Relaxed structures from a DFT study of the gas-phase insertion RuOF4 + SiF2 → RuO(SiF3)F3

They can include metastable forms and fragments. Learned potentials proposed many of the starting structures.

A free molecule (6 F, 1 O, 1 Ru and 1 Si atoms, singlet), relaxed in ωB97X-D3(BJ):
9
pbc="F F F"
Ru -0.097 1.123 0.158
F -0.105 0.488 1.913
F 1.321 2.111 0.795
F 0.991 1.031 -1.357
F -0.452 -1.499 -1.765
Si -0.138 -1.229 -0.254
F -1.253 -1.902 0.618
F 1.285 -1.753 0.137
O -1.552 1.63 -0.245
